{"formula": "Bi1 S1 Sb1 Te2", "case": "As-for-Te substitution (next to 3 Sb) in a sheet, 12.5% As-doped", "xc": "HSE06", "remark": "doubtful: the k-mesh, or the interpolation on it, may be too coarse", "E_vac − E_F [eV]": 5.37}
{"formula": "MgCuAl2", "sg": "Cmcm", "case": "(001) surface, 14.1 Å film", "xc": "r2SCAN", "E_vac − E_F [eV]": 4.37}
{"formula": "Pt2SSe3", "sg": "P2/m", "case": "sheet, 2 layers", "xc": "PBEsol", "E_vac − E_F [eV]": 4.73}
{"formula": "Ta4 V1 (010)", "sg": "No. 69", "case": "slab thickness = 6.9 Å", "xc": "PBEsol", "E_vac − E_F [eV]": 4.85}